First-principles data

Crystal  Space group  System  Functional  Remark  Result
Al₂Lu  No. 227  Al-Lu divacancy  r2SCAN meta-GGA  this method missed its lab check on diffusion in compounds  effective defect formation energy in the stoichiometric compound at 300 °C 3.36 eV
Ru (0001), bare  -  reaction Ru(dmbd)(CO)3 → Ru(dmbd)(CO)2* + CO* (Ru(dmbd)(CO)3 = tricarbonyl(2,3-dimethylbutadiene)ruthenium) at a full inhibitor layer of acetic acid (bound by AcOH → C2H3O2* + ½ H2; 7.6 per nm²), 1.57 nm² cell  r2SCAN+rVV10  not checked against measurements; a surface atom is drawn up, over an unknown barrier; other bonds change too; the inhibitors move aside, over an unknown barrier; the top may be a constrained point on the way into the layer  TS energy relative to separated reactants 5.07 eV
silicon-containing Σ = 3 (111)[11̄0] symmetrical tilt (coherent twin) boundary in face-centred cubic Cu  -  substituting for Cu, 1.51 solute atoms per nm²  r2SCAN + Landauer transport  this method missed its lab check on pure metals' clean boundaries; the solute hardly binds there; the solute's site lies off the boundary plane; may not be converged  solute-induced increase in specific grain boundary resistance 0.0562 fΩ m²; areal resistance 0.0813 fΩ m²; average probability of electron reflection 8.32 %; G/A (Landauer) 1.023 ×10¹⁵ S/m²
gaseous InCl2(NEtMe)  -  name: dichloro(ethylmethylamido)indium  ωB97M-V without VV10//ωB97X-D3(BJ)  -  dipole moment 3.43 D
beta-Ga₂O₃  No. 12  V_O–Mg_Ga center, charge 0, spin 1/2, on the O site with 3 Ga at a mean 1.91 Å and the Ga site with 6 O at a mean 2.00 Å, about C1 symmetry, nucleus: O with 3 Ga at 1.85 to 1.91 Å, 3.47 Å from the atom with the most spin  HSE06 hybrid DFT  this charge is never the stable one  integrated p spin density inside the atomic PAW sphere 0.009 electrons
H at an interstitial site in amorphous In-Ga-Zn oxide (In:Ga:Zn = 1:3:6 at. ratio)  -  -  HSE06 (relaxed in HSE06)  a learned potential made the glass; probably too shallow; leaves out levels buried in the valence band  σ_sites of the occupied KS H level, charge -1 0.17 eV
CuAu-type InGaAs₂  -  Hᵢ–Hᵢ center, an ordered alloy, in its lowest form at each charge  DD-r2SCAN  not checked against measurements  relaxation volume of the defect with charge 0 6.2 Å³; biaxial strain coefficient of the formation energy, (001) plane, tensile strain positive, charge state q = 0 -23 meV/%; strain coefficient of the formation energy under uniaxial tensile stress along [100] of the tetragonal cell, charge 0 -11 meV/%
trigonal LiNbO₃  -  Cuᵢ defect  HSE06 hybrid DFT  -  r_min(Cu–O), charge state q = +5 1.84 angstrom
ZnInGaO₄  No. 160  Al_In defect, ordered model, neutral, averaged over directions  PBEsol (partly with r2SCAN force constants) + T-matrix and Boltzmann transport  the same calculation in r2SCAN missed its lab check; the real, disordered material conducts heat much less well  phononic thermal conductivity at room temperature with 1 × 10¹⁷ defects per cubic centimeter 23.2 W m⁻¹ K⁻¹; phonon thermal conductivity at room temperature and a defect density of 1 × 10¹⁸ cm⁻³ 23.2 W m⁻¹ K⁻¹; phonon thermal conductivity at room temperature and a defect density of 1 × 10¹⁹ cm⁻³ 23.0 W m⁻¹ K⁻¹; lattice thermal conductivity at room temperature for a defect concentration of 1 × 10²⁰ cm⁻³ 21.5 W m⁻¹ K⁻¹; κph (T = 300 K, n_def = 1 × 10²¹ cm⁻³) 15.1 W m⁻¹ K⁻¹
monoclinic HfO₂  -  Hg_Hf defect, net spin 1 μB at charge -1 and 0 μB at charge -2  HSE06 + one-dimensional multiphonon theory  the host also self-traps holes; other routes probably dominate; near or past the s-wave limit, so it only shows fast capture; depends on where the coupling is taken; such values missed their lab check badly, and real capture can be far faster  hole capture cross-section σp at room temperature via direct multiphonon emission, defect charge q = -2 before capture 1.8e-15 cm²; hole capture cross-section σp at 150 K via direct multiphonon emission, defect charge q = -2 before capture 2.1e-15 cm²; hole capture cross-section σp at 450 K via direct multiphonon emission, defect charge q = -2 before capture 2.1e-15 cm²; hole trapping coefficient at room temperature via direct multiphonon emission, trap charge state -2 prior to capture 1.2e-08 cm³/s; thermal activation energy of σp near 300 K, hole capture by the defect in charge state -2 0.00 eV
noncrystalline SiO₂ surface with 4.1 OH per 100 Å²  -  etch step (*O)3SiF + PF3(g) → (*O)2SiF2 + *OPF2 (PF3 breaking the Si-O back bond), at the Si that starts bonded to F at 1.58, O at 1.60, O at 1.61 and O at 1.63 Å, whose 1.63 Å bond breaks, 1.45 nm² cell  r2SCAN+rVV10  one patch of a glass that a learned potential made; one site of one small amorphous model; the reference surface relaxed to a lower form; the surface is metastable, as it has a lower form  vacuum-aligned HOMO level of the starting slab -8.30 eV; slab LUMO energy vs. vacuum before the reaction step -2.08 eV; Δμ⊥ per cell (initial surface → TS, outward positive) 0.17 e Å
a-In-Ga-O (cation ratio In:Ga = 1:1)  -  O atom (bonded to 2 In and 1 Ga; 2.52 Å from the defect) at interstitial H (charge -1; as H on metal; nearest metals Ga at 1.7 Å, Ga at 2.2 Å, In at 2.3 Å, In at 2.9 Å and Ga at 3.1 Å)  r2SCAN meta-GGA  not checked against measurements; a learned potential made the glass; usually not the lowest form at this charge; includes a lasting rearrangement of the glass; without the cell's charged background, about 0.2 eV higher per unit of positive charge; with the core hole its sign may differ  initial-state contribution to the O 1s binding energy shift from the average over O atoms in the defect-free film -0.30 eV; change in the atom's initial-state O 1s binding energy on introducing the defect -0.31 eV
bare (110)-oriented molybdenum surface  -  Cl atom (bonded to 3 Mo of the surface; one of 2 alike) of reacted TiCl4 (split into Cl2Ti (on Mo) and 2 × Cl (on Mo)), coverage 0.89 per nm²  PBEsol ΔSCF on r2SCAN+rVV10 geometries  its lab check passed, but had no case like this; other products may be lower  chlorine 2p3/2 electron binding energy below the Fermi level after calibration against a single experimental peak 199.52 eV
Mn_i (intralayer) in free-standing monolayer 2H-WSe₂  -  -  r2SCAN+rVV10  -  lowest-energy charge state for a mid-gap Fermi level 0.00 e
otherwise hydrogen-terminated Si(110) surface  -  reaction Si2Cl6(g) → Si2Cl5* + Cl* (dissociative adsorption) at two bonded surface atoms (bare Si and bare Si), 1.25 nm² cell  r2SCAN+rVV10  so low a frequency is only rough  transition-state ν_imag (lower bound) 107 cm^-1
gas-phase ion-pair formation e⁻ + Hf(MeCp)Me → HfMe⁺ + MeCp⁻ + e⁻  -  -  PBE0-D3(BJ)//ωB97X-D3(BJ)  not checked against measurements  thermodynamic energy threshold E_thr at 0 K 9.11 eV
As₂Se₃  No. 12  Br_Se defect, on the 4i site with 3 As neighbours at a mean 2.62 Å, in the growth that favours it most, with chemical potentials relative to the elements of -1.08 eV for Br and -0.2 eV for Se  r2SCAN+rVV10 with HSE06 band edges  not checked against measurements  formation energy in the +1 charge state with the Fermi level at the valence band maximum 0.13 eV; formation energy in the -1 charge state with the Fermi level at the valence band maximum 1.76 eV; formation energy (EF = Eg/2) 0.66 eV
F atom transfer from adsorbed CCCHCCF to the Al-terminated θ-CuAl₂(001) surface, leaving CCCHCC*  -  -  r2SCAN+rVV10//rev-vdW-DF2  not checked against measurements  energy of reaction with all species adsorbed separately -1.46 eV
Al adatom on Al/Cu-terminated D513 Cu2Al3(11-20)  -  ideal cut  r2SCAN meta-GGA  not checked against measurements; this ideal face wouldn't be stable in equilibrium  Vineyard prefactor for hopping along [001] 21 THz; magnitude of the imaginary frequency at the saddle point, along [001] 3.1 THz
CaPb₃  No. 221  r2SCAN structure  HSE06 + Boltzmann transport with a constant mean free path  the same calculation in r2SCAN missed its lab check; the lattice has imaginary phonons at 295 K in one or more functionals  ordinary low-field Hall coefficient RH at 295 K (negative for electrons) -23.3 ×10⁻¹⁰ m³/C
the aqueous cleavage of the Si-N bond of Si(NH2)(OH)2-N(SiH3)2 (a cluster model of silicon nitride) by H3PO4  -  3 further explicit waters, etchant at 1 mol/L, associative path  ωB97M-V/SMD//B3LYP-D4  this method missed its lab check; probably overstates the barrier, as another protonated group would leave first; ωB97M-V's Si-N barriers are far below those from measured etch rates  Gibbs free energy of activation ΔG‡ at 25 °C for the greatest climb from the reactants or any previously reached minimum 47.9 kJ/mol; log₁₀(k_TST/s⁻¹) per bond (25 °C, [etchant] = 1 M) 4.4; base-10 logarithm of the second-order rate constant per bond in L/(mol·s) from the Eyring equation at 25 °C and infinite dilution 8.2
H_i in a supercell of a-Ta₂O₅ between TiN(001) electrode slabs with an added 5.2 O per nm²  -  10.4 Å from the electrode's outer plane at interface 2, in the amorphous Ta2O5, 8.6×10¹³ per cm²  HSE06 hybrid DFT  one site in one model; includes a wider rearrangement of the stack; only one void was searched; not checked against measurements  E_form (EF = electrode Fermi level, μ referenced to molecular H₂) -0.12 eV
dissociative electron ionisation of an isolated CH₃Br molecule giving neutral CH₂Br, H⁺ and 2 outgoing electrons  -  -  PBE0-D3(BJ)//ωB97X-D3(BJ)  -  thermodynamic energy threshold E_thr at 0 K 17.75 eV
rock-salt MgO  -  Sn_Mg defect, charge +2, no free-carrier scattering  PBEsol (partly with r2SCAN force constants) + T-matrix and Boltzmann transport  the same calculation in r2SCAN missed its lab check on dopants that give free carriers; the defect's scattering is probably a little low  phononic thermal conductivity at room temperature with 1 × 10¹⁷ defects per cubic centimeter 54.2 W m⁻¹ K⁻¹; phonon thermal conductivity at room temperature and a defect density of 1 × 10¹⁸ cm⁻³ 53.9 W m⁻¹ K⁻¹; phonon thermal conductivity at room temperature and a defect density of 1 × 10¹⁹ cm⁻³ 51.4 W m⁻¹ K⁻¹; lattice thermal conductivity at room temperature for a defect concentration of 1 × 10²⁰ cm⁻³ 38.3 W m⁻¹ K⁻¹; κph (T = 300 K, n_def = 1 × 10²¹ cm⁻³) 16.4 W m⁻¹ K⁻¹